Relaxed structures from a DFT study of Cu on Ga's site in GaAlSb2 (P-4m2)

They can include metastable forms and reference structures, such as a clean host or a free molecule. Learned potentials proposed many of the starting structures, and made any amorphous part.

A periodic cell (Al12CuGa11Sb24, charge -2), relaxed in HSE06:
48
Lattice="-4.3383 -8.6766 -6.1288 4.3383 -8.6766 6.1288 -8.6766 4.3383 6.1288" pbc="T T T"
Al -2.225 -10.88 -3.091
Al -6.447 -6.48 -3.097
Al -2.224 -6.469 -3.082
Sb -6.509 -8.672 -1.56
Sb -2.171 -8.677 -1.572
Sb -2.155 -13.035 -1.538
Sb -6.507 -4.331 -1.527
Sb -2.145 -4.318 -1.526
Ga -8.722 -4.33 -0.054
Ga -4.335 -8.678 -0.026
Ga -0.021 -8.676 -0.013
Cu -13.005 -4.338 0.001
Ga -4.326 -4.317 -0.007
Ga -0.015 -13.065 0.058
Ga 0.002 -4.291 0.059
Sb 0.009 -15.276 1.468
Sb -4.338 -10.846 1.509
Sb 0.003 -10.845 1.511
Sb -8.69 -6.497 1.518
Sb -4.343 -6.506 1.514
Sb 0 -6.511 1.517
Sb -8.692 -2.178 1.529
Sb -4.322 -2.153 1.527
Sb 0.004 -2.08 1.465
Al -2.11 -2.189 3.039
Al -6.488 -10.897 3.087
Al -2.167 -10.843 3.057
Al 2.15 -10.793 3.091
Al 2.15 -6.57 3.093
Al -6.519 -6.517 3.061
Al -2.171 -6.517 3.063
Al -6.506 -2.153 3.055
Sb -6.597 -13.014 4.649
Sb -6.532 -8.688 4.596
Sb -2.18 -8.681 4.605
Sb -6.506 -4.334 4.591
Sb -2.179 -4.346 4.601
Sb -6.517 0.012 4.597
Sb 2.276 -8.684 4.655
Ga -4.359 -8.677 6.135
Ga 0.054 -8.679 6.066
Ga 0.011 -4.36 6.124
Ga -4.334 -0.001 6.123
Ga -4.342 -4.346 6.152
Sb 0.017 -6.531 7.65
Sb -4.335 -6.518 7.679
Sb -4.339 -2.166 7.669
Al -2.136 -6.455 9.215

A periodic cell (Al12CuGa11Sb24), relaxed in HSE06:
48
Lattice="-4.3383 -8.6766 -6.1288 4.3383 -8.6766 6.1288 -8.6766 4.3383 6.1288" pbc="T T T"
Al -2.178 -10.857 -3.068
Al -6.489 -6.508 -3.071
Al -2.172 -6.499 -3.069
Sb -2.166 -13.058 -1.54
Sb -6.522 -8.677 -1.511
Sb -2.162 -8.68 -1.521
Sb -6.494 -4.328 -1.521
Sb -2.164 -4.304 -1.522
Ga -8.698 -4.341 -0.055
Ga -8.68 -8.677 0.024
Ga -4.34 -8.678 -0.011
Ga -4.331 -4.325 0.002
Sb 0.007 -15.301 1.546
Sb -4.332 -10.859 1.511
Sb 0.011 -10.88 1.516
Sb -8.675 -6.495 1.538
Sb -4.343 -6.511 1.526
Sb 0.003 -6.489 1.521
Sb -8.67 -2.177 1.533
Sb -4.33 -2.153 1.538
Sb 0.004 -2.053 1.544
Al -2.163 -10.855 3.04
Al -2.169 -6.514 3.05
Al -6.479 -10.913 3.066
Al 2.161 -6.577 3.064
Al -6.51 -6.517 3.064
Al -6.502 -2.158 3.062
Al -2.147 -2.17 3.067
Sb -6.504 -8.711 4.595
Sb -2.169 -8.687 4.596
Sb -2.161 -4.357 4.602
Sb -6.491 -4.34 4.604
Sb -6.501 0.025 4.609
Sb -6.59 -13.015 4.689
Sb 2.263 -8.686 4.684
Ga -8.674 -8.769 6.116
Ga -4.335 -8.687 6.121
Ga 0.036 -8.69 6.065
Ga 0.015 -4.363 6.119
Ga -8.669 -4.339 6.108
Ga -4.323 -4.346 6.135
Ga -8.668 0.084 6.13
Sb -4.321 -6.519 7.675
Sb 0.011 -6.532 7.653
Sb -4.33 -2.185 7.678
Al -6.507 -6.459 9.187
Al -2.136 -6.453 9.2
Cu -4.332 -4.342 12.249

A periodic cell (Al12CuGa11Sb24, charge +1, net moment 3 μB), relaxed in HSE06:
48
Lattice="-4.3383 -8.6766 -6.1288 4.3383 -8.6766 6.1288 -8.6766 4.3383 6.1288" pbc="T T T"
Cu -4.327 -8.684 -6.084
Al -6.494 -6.509 -3.075
Al -2.193 -6.523 -3.092
Sb -2.163 -13.011 -1.505
Sb -6.488 -8.687 -1.543
Sb -2.171 -8.692 -1.536
Sb -6.519 -4.34 -1.523
Sb -2.172 -4.342 -1.533
Ga -4.342 -13.011 0.003
Ga -4.333 -8.686 -0.002
Ga -8.701 -4.355 0.008
Ga -4.337 -4.341 -0.003
Sb -0.017 -15.222 1.474
Sb -4.344 -10.852 1.546
Sb -8.666 -6.529 1.531
Sb -4.331 -6.511 1.522
Sb 0.013 -6.522 1.544
Sb -8.679 -2.174 1.532
Sb -4.322 -2.17 1.527
Sb 0.022 -2.151 1.461
Sb 0.017 -10.826 1.558
Al -10.859 -6.524 3.036
Al -2.131 -2.175 3.03
Al -6.518 -10.866 3.089
Al -2.166 -10.851 3.067
Al -6.492 -6.517 3.061
Al -2.163 -6.506 3.062
Al -6.498 -2.188 3.051
Sb -6.501 -8.682 4.609
Sb -2.153 -8.676 4.6
Sb -6.498 -4.346 4.598
Sb -2.161 -4.335 4.595
Sb -6.501 -0.02 4.596
Sb -6.587 -13.033 4.658
Sb 2.255 -8.652 4.662
Ga -8.665 -8.67 6.138
Ga -4.325 -8.684 6.131
Ga 0.03 -8.672 6.138
Ga -8.67 -4.341 6.108
Ga -4.33 -4.34 6.125
Ga -8.67 -0.021 6.116
Ga -4.324 -0.013 6.112
Sb -4.327 -6.508 7.656
Sb -0.002 -6.492 7.671
Sb -4.328 -2.174 7.658
Al -6.475 -6.492 9.214
Al -2.179 -6.511 9.211
Al -6.489 -2.162 9.202

A periodic cell (Al12CuGa11Sb24, charge +1, net moment 1 μB), relaxed in HSE06:
48
Lattice="-4.3383 -8.6766 -6.1288 4.3383 -8.6766 6.1288 -8.6766 4.3383 6.1288" pbc="T T T"
Al -6.488 -6.529 -3.102
Sb -2.177 -13.039 -1.521
Sb -6.503 -8.69 -1.528
Sb -2.171 -8.692 -1.527
Sb -6.467 -4.349 -1.538
Sb -2.152 -4.323 -1.539
Ga -8.667 -8.688 0.007
Ga -4.338 -8.683 -0.003
Ga -8.65 -4.359 -0.041
Ga -4.311 -4.343 -0.014
Cu -0.01 -0.01 -0.007
Sb 0.023 -15.254 1.495
Sb -4.352 -10.857 1.549
Sb 0.001 -10.846 1.546
Sb -8.657 -6.516 1.534
Sb -4.333 -6.513 1.525
Sb 0.008 -6.511 1.536
Sb -8.656 -2.185 1.527
Sb -4.323 -2.163 1.512
Sb 0.032 -2.12 1.483
Al -10.848 -6.517 3.037
Al -10.841 -2.182 3.036
Al -6.486 -2.178 3.046
Al -2.135 -2.161 3.021
Al -6.511 -10.887 3.106
Al -2.174 -10.847 3.061
Al 2.164 -10.791 3.083
Al 2.16 -6.553 3.08
Al -6.496 -6.515 3.059
Al -2.168 -6.505 3.052
Sb -6.51 -8.686 4.619
Sb -2.197 -8.672 4.607
Sb -6.492 -4.345 4.601
Sb -2.159 -4.336 4.59
Sb -6.488 -0.007 4.6
Sb -6.548 -13.02 4.735
Sb 2.224 -8.665 4.72
Ga -8.684 -8.698 6.115
Ga -4.347 -8.677 6.141
Ga -0.013 -8.676 6.078
Ga -8.671 -4.339 6.098
Ga -4.324 -4.334 6.125
Ga -0.006 -4.336 6.13
Ga -8.66 0.014 6.101
Sb -4.336 -6.495 7.687
Sb -0.012 -6.509 7.668
Sb -4.333 -2.19 7.689
Al -2.171 -6.473 9.226

A periodic cell (Al12CuGa11Sb24, net moment 2 μB), relaxed in DD-RSH-CAM:
48
Lattice="-4.3383 -8.6766 -6.1288 4.3383 -8.6766 6.1288 -8.6766 4.3383 6.1288" pbc="T T T"
Al -6.488 -6.522 -3.114
Sb -6.508 -8.686 -1.556
Sb -2.177 -8.687 -1.558
Sb -6.47 -4.35 -1.562
Sb -2.152 -4.332 -1.561
Sb -2.178 -13.021 -1.539
Ga -0.017 -13.013 0.005
Ga -8.669 -8.683 0.004
Ga -4.342 -8.681 -0.015
Ga -8.65 -4.35 -0.047
Ga -4.313 -4.338 -0.021
Sb 0.008 -15.234 1.467
Sb -4.352 -10.847 1.542
Sb 0 -10.83 1.547
Sb -8.665 -6.508 1.53
Sb -4.34 -6.51 1.517
Sb 0.007 -6.519 1.539
Sb -8.666 -2.183 1.525
Sb -4.333 -2.164 1.51
Sb 0.009 -2.137 1.458
Al -10.873 -6.517 3.021
Al -10.863 -2.176 3.023
Al -6.495 -2.173 3.05
Al -2.139 -2.168 3.016
Al -6.505 -10.879 3.112
Al -2.177 -10.839 3.063
Al 2.16 -10.789 3.1
Al -6.502 -6.508 3.062
Al -2.175 -6.504 3.052
Al 2.16 -6.547 3.094
Sb -6.519 -8.675 4.606
Sb -2.211 -8.667 4.597
Sb -6.496 -4.337 4.592
Sb -2.172 -4.333 4.579
Sb -6.495 -0.005 4.586
Sb -6.546 -13.01 4.705
Sb 2.215 -8.664 4.703
Ga -0.022 -8.673 6.083
Ga -8.682 -4.337 6.101
Ga -4.331 -4.331 6.14
Ga -0.01 -4.333 6.126
Ga -8.668 -0.003 6.116
Ga -4.363 -8.667 6.153
Sb -4.337 -6.493 7.697
Sb -0.02 -6.507 7.66
Sb -4.333 -2.175 7.691
Al -2.166 -6.464 9.237
Cu -4.339 -4.347 12.244

A periodic cell (Al12CuGa11Sb24, charge -1, net moment 1 μB), relaxed in DD-RSH-CAM:
48
Lattice="-4.3383 -8.6766 -6.1288 4.3383 -8.6766 6.1288 -8.6766 4.3383 6.1288" pbc="T T T"
Al -2.197 -10.861 -3.075
Al -6.478 -6.489 -3.081
Al -2.189 -6.476 -3.072
Sb -2.164 -8.67 -1.556
Sb -2.163 -13.042 -1.55
Sb -6.519 -8.668 -1.542
Sb -6.499 -4.323 -1.531
Sb -2.152 -4.298 -1.536
Ga -8.71 -4.329 -0.061
Ga -0.009 -13.083 0.011
Ga -8.682 -8.67 0.008
Ga -4.336 -8.667 -0.022
Ga -4.325 -4.313 -0.005
Ga 0.004 -4.265 0.022
Sb 0.008 -15.271 1.527
Sb 0.003 -10.861 1.512
Sb -4.334 -10.84 1.509
Sb -8.687 -6.486 1.528
Sb -4.347 -6.498 1.523
Sb -0.003 -6.49 1.519
Sb -8.682 -2.17 1.53
Sb -4.329 -2.144 1.536
Sb 0.001 -2.069 1.525
Al -2.166 -10.843 3.047
Al -6.482 -10.898 3.07
Al 2.153 -10.785 3.07
Al 2.15 -6.564 3.073
Al -6.52 -6.508 3.061
Al -2.173 -6.509 3.054
Al -2.137 -2.176 3.058
Al -6.508 -2.147 3.057
Sb -6.523 -8.694 4.581
Sb -2.181 -8.677 4.592
Sb -6.5 -4.328 4.589
Sb -2.177 -4.347 4.598
Sb -6.512 0.031 4.589
Sb -6.588 -13.004 4.651
Sb 2.257 -8.674 4.651
Cu -8.671 -13.012 6.122
Ga -4.355 -8.673 6.125
Ga 0.039 -8.678 6.06
Ga 0.01 -4.352 6.12
Ga -8.683 -4.332 6.111
Ga -4.338 -4.34 6.148
Sb 0.012 -6.527 7.648
Sb -4.332 -6.514 7.684
Sb -4.338 -2.165 7.678
Al -2.136 -6.444 9.203

A periodic cell (Al12CuGa11Sb24, charge -2), relaxed in DD-RSH-CAM:
48
Lattice="-4.3383 -8.6766 -6.1288 4.3383 -8.6766 6.1288 -8.6766 4.3383 6.1288" pbc="T T T"
Al -2.225 -10.883 -3.088
Al -6.448 -6.477 -3.093
Al -2.224 -6.465 -3.079
Sb -6.509 -8.672 -1.567
Sb -2.17 -8.676 -1.581
Sb -2.154 -13.038 -1.542
Sb -6.505 -4.329 -1.53
Sb -2.143 -4.315 -1.53
Ga -8.721 -4.33 -0.053
Ga -4.334 -8.677 -0.028
Ga -0.02 -8.676 -0.015
Cu -13.004 -4.337 0.002
Ga -4.323 -4.316 -0.006
Ga -0.014 -13.063 0.059
Ga 0.004 -4.293 0.06
Sb 0.009 -15.268 1.481
Sb -4.337 -10.844 1.512
Sb 0.001 -10.844 1.515
Sb -8.692 -6.496 1.524
Sb -4.343 -6.507 1.52
Sb -0.002 -6.513 1.522
Sb -8.693 -2.179 1.537
Sb -4.321 -2.152 1.534
Sb 0.003 -2.087 1.477
Al -2.11 -2.192 3.042
Al -6.485 -10.896 3.084
Al -2.167 -10.843 3.056
Al 2.147 -10.793 3.088
Al 2.148 -6.571 3.09
Al -6.52 -6.516 3.06
Al -2.172 -6.517 3.063
Al -6.506 -2.152 3.055
Sb -6.59 -13.014 4.637
Sb -6.533 -8.689 4.589
Sb -2.183 -8.682 4.599
Sb 2.271 -8.684 4.644
Sb -6.505 -4.334 4.585
Sb -2.181 -4.348 4.598
Sb -6.517 0.013 4.59
Ga -4.361 -8.679 6.135
Ga 0.052 -8.68 6.064
Ga 0.012 -4.361 6.125
Ga -4.334 0 6.123
Ga -4.343 -4.347 6.155
Sb -4.336 -6.52 7.686
Sb 0.02 -6.533 7.654
Sb -4.339 -2.164 7.676
Al -2.133 -6.456 9.211

A periodic cell (Al12CuGa11Sb24), relaxed in DD-RSH-CAM:
48
Lattice="-4.3383 -8.6766 -6.1288 4.3383 -8.6766 6.1288 -8.6766 4.3383 6.1288" pbc="T T T"
Al -2.179 -10.86 -3.065
Al -6.489 -6.505 -3.069
Al -2.171 -6.496 -3.066
Sb -2.165 -13.061 -1.548
Sb -6.525 -8.677 -1.517
Sb -2.159 -8.679 -1.529
Sb -6.491 -4.325 -1.525
Sb -2.162 -4.3 -1.529
Ga -8.698 -4.341 -0.06
Ga -8.682 -8.677 0.025
Ga -4.338 -8.677 -0.015
Cu -13.009 -4.341 0.002
Ga -4.326 -4.324 0.002
Sb -4.331 -10.857 1.514
Sb 0.01 -10.881 1.519
Sb -8.677 -6.492 1.544
Sb -4.344 -6.511 1.532
Sb 0.002 -6.489 1.524
Sb -8.67 -2.179 1.54
Sb -4.33 -2.15 1.545
Sb 0.008 -15.286 1.558
Sb 0.004 -2.066 1.554
Al -2.163 -10.854 3.037
Al -2.169 -6.515 3.048
Al -6.475 -10.917 3.066
Al 2.157 -6.582 3.063
Al -6.511 -6.517 3.064
Al -6.502 -2.157 3.062
Al -2.147 -2.173 3.068
Sb -6.505 -8.712 4.587
Sb -2.173 -8.687 4.59
Sb -2.162 -4.359 4.599
Sb -6.49 -4.34 4.598
Sb -6.5 0.026 4.601
Sb -6.59 -13.015 4.681
Sb 2.263 -8.688 4.674
Ga -8.675 -8.767 6.115
Ga -4.338 -8.687 6.12
Ga 0.036 -8.691 6.058
Ga 0.017 -4.364 6.118
Ga -8.668 -4.34 6.108
Ga -4.323 -4.346 6.138
Ga -8.668 0.081 6.13
Sb -4.321 -6.521 7.683
Sb 0.012 -6.537 7.658
Sb -4.33 -2.185 7.688
Al -6.511 -6.456 9.185
Al -2.133 -6.45 9.2

A periodic cell (Al12CuGa11Sb24, charge +1, net moment 3 μB), relaxed in DD-RSH-CAM with forces of up to 0.11 eV/Å left:
48
Lattice="-4.3383 -8.6766 -6.1288 4.3383 -8.6766 6.1288 -8.6766 4.3383 6.1288" pbc="T T T"
Cu -4.329 -8.683 -6.087
Al -6.493 -6.506 -3.073
Al -2.195 -6.52 -3.091
Sb -6.489 -8.687 -1.55
Sb -2.161 -13.012 -1.509
Sb -2.169 -8.692 -1.545
Sb -6.517 -4.337 -1.526
Sb -2.17 -4.34 -1.539
Ga -4.331 -8.686 -0.005
Ga -8.702 -4.354 0.006
Ga -4.333 -4.34 -0.003
Sb -0.017 -15.218 1.488
Sb -4.344 -10.851 1.55
Sb -8.666 -6.528 1.537
Sb -4.33 -6.511 1.527
Sb 0.011 -6.521 1.548
Sb -8.68 -2.174 1.54
Sb -4.322 -2.168 1.533
Sb 0.024 -2.153 1.473
Sb 0.018 -10.826 1.564
Al -10.859 -6.528 3.038
Al -2.128 -2.178 3.029
Al -6.516 -10.869 3.09
Al -2.166 -10.851 3.066
Al -6.492 -6.518 3.061
Al -2.163 -6.506 3.062
Al -6.497 -2.188 3.051
Sb -6.582 -13.034 4.647
Sb -6.502 -8.683 4.602
Sb -2.156 -8.677 4.593
Sb 2.249 -8.651 4.648
Sb -6.498 -4.346 4.592
Sb -2.162 -4.335 4.591
Sb -6.501 -0.019 4.589
Ga -8.664 -8.671 6.142
Ga -4.327 -8.685 6.131
Ga 0.03 -8.672 6.133
Ga -8.67 -4.341 6.108
Ga -4.331 -4.34 6.127
Ga -0.004 -4.336 6.132
Ga -8.67 -0.019 6.118
Ga -4.324 -0.014 6.112
Sb -4.327 -6.51 7.663
Sb -0.001 -6.496 7.677
Sb -4.328 -2.172 7.666
Al -6.476 -6.49 9.215
Al -2.176 -6.51 9.21
Al -6.492 -2.163 9.201

A periodic cell (Al12CuGa11Sb24, charge +1, net moment 1 μB), relaxed in DD-RSH-CAM with forces of up to 0.17 eV/Å left:
48
Lattice="-4.3383 -8.6766 -6.1288 4.3383 -8.6766 6.1288 -8.6766 4.3383 6.1288" pbc="T T T"
Cu -4.331 -8.683 -6.092
Al -6.494 -6.515 -3.092
Sb -2.179 -13.04 -1.527
Sb -6.499 -8.687 -1.544
Sb -2.163 -8.685 -1.536
Sb -6.475 -4.343 -1.534
Sb -2.166 -4.32 -1.545
Ga -4.342 -13.016 0.009
Ga -4.334 -8.68 -0.009
Ga -8.675 -4.357 -0.037
Ga -4.319 -4.338 -0.007
Sb 0.009 -15.226 1.515
Sb -8.667 -6.514 1.538
Sb -4.329 -6.513 1.535
Sb 0.008 -6.501 1.538
Sb -8.669 -2.189 1.535
Sb -4.322 -2.156 1.521
Sb 0.034 -2.143 1.497
Sb 0.008 -10.854 1.56
Sb -4.346 -10.847 1.555
Al -10.853 -6.521 3.045
Al -10.855 -2.174 3.04
Al -6.492 -2.184 3.043
Al -2.132 -2.169 3.023
Al -6.513 -10.887 3.098
Al -2.17 -10.847 3.068
Al 2.176 -10.795 3.086
Al -6.5 -6.517 3.056
Al -2.163 -6.508 3.058
Al 2.162 -6.547 3.075
Sb -6.511 -8.689 4.603
Sb -2.191 -8.673 4.609
Sb -6.495 -4.347 4.595
Sb -2.156 -4.338 4.591
Sb -6.492 -0.01 4.585
Sb -6.554 -13.024 4.697
Sb 2.249 -8.659 4.691
Ga -8.681 -8.695 6.116
Ga -4.346 -8.688 6.132
Ga 0.019 -8.678 6.073
Ga -8.669 -4.344 6.11
Ga -4.327 -4.336 6.13
Ga -8.668 0.01 6.094
Ga -4.327 -0.007 6.122
Sb -4.336 -6.508 7.682
Sb -0.012 -6.521 7.671
Sb -4.334 -2.178 7.686
Al -2.172 -6.48 9.217
